rev-vdW-DF2 run on MoO(N(CH3)2) adsorbed on the Mo (111) facet finished: shortest Mo(adsorbate)–Mo(surface) bond length = 2.54 angstrom, nearest-neighbour N_ads–Mo_surf distance = 2.19 angstrom, nearest-neighbour O_ads–Mo_surf distance = 2.06 angstrom, Mo–N bond length in the adsorbate = 2.13 angstrom, C–N bond length in the adsorbate = 1.48 angstrom, Mo–O bond length in the adsorbate = 1.96 angstrom